{"compound": "Al5Ga3P7Sb", "space_group": "Cm", "method": "PBE+D3(BJ)", "directionally averaged hole effective mass (harmonic mean) [mₑ]": 0.294, "energy relative to the composition-weighted average of Ga8P7Sb and Al8P7Sb in their Cm forms [meV atom⁻¹]": 5.017}
{"compound": "wurtzite gallium nitride", "system": "Zn replacing Ga, 25% Zn doping", "method": "RPBE", "remark": "doubtful", "M_tot per cell [μB]": 0.269, "maximum local spin moment [μB]": 0.203}